Computed values

HfTiNbGe (space group P4mm), in the HfTiNbSn lattice by r²SCAN → average nearest-neighbour interatomic distance 2.912 Å, mean Ge-site bond distance (CN = 14) 3.131 Å
HfIrBi (space group F-43m), in the HfCoBi lattice by r²SCAN → average nearest-neighbour interatomic distance 2.663 Å, mean Ir-site bond distance (CN = 8) 2.663 Å
PbCdBr2I2 (space group C2/m), sheared by +3.38% between the [010] and [001] axes by HSE06+D3 → average nearest-neighbour interatomic distance 2.918 Å, minimum first-shell distance around I 2.979 Å, largest I–ligand distance in the first coordination shell 3.234 Å
ZrS3 (zirconium trisulfide) (space group P2_1/m), ε_biax = -3.6% in the (001) plane, all other strains zero by r²SCAN+D3(BJ) → average nearest-neighbour interatomic distance 2.321 Å, minimum first-shell distance around Zr 2.575 Å, largest Zr–ligand distance in the first coordination shell 2.645 Å
VS2 (space group R-3m), on the lattice of NbS2 by r²SCAN+rVV10 → average nearest-neighbour interatomic distance 2.390 Å, mean V-site bond distance (CN = 6) 2.390 Å
ordered SnS0.2Se0.4Te0.4 (space group I4mm), in the Pb5SSe2Te2 lattice by HSE → average nearest-neighbour interatomic distance 2.833 Å, mean Sn-site bond distance (CN = 6) 3.172 Å
Rb2PbCl6 (space group P-3m1), on the lattice of Cs2PbCl6 by HSE → average nearest-neighbour interatomic distance 2.754 Å, mean Rb-site bond distance (CN = 12) 3.809 Å
ordered Mg0.5Zn0.5BeS2 (space group P-42m), ε_biax = +2% in the (001) plane, all other strains zero by HSE → average nearest-neighbour interatomic distance 2.234 Å, minimum first-shell distance around Zn 2.367 Å, largest Zn–ligand distance in the first coordination shell 2.367 Å